| compound | system | method | remark | magnetic moment per dopant [μB] | magnetic moment on Cd [μB] | magnetic moment on Cd's neighbors [μB] |
|---|---|---|---|---|---|---|
| 4H-SiC:Cd (P63mc, [Cd] = 1.3×10²¹ cm⁻³, 2.78% of Si sites) | ordered array of neutral impurities on hexagonal (h) sites, 4 nearest-neighbor C, pure host's r2SCAN lattice, local symmetry 3m, spin-orbit coupling neglected | LAK on r2SCAN geometries | not checked against measurements; another form is close in energy, and other methods may prefer it | 2 | 0.22 | 0.72 |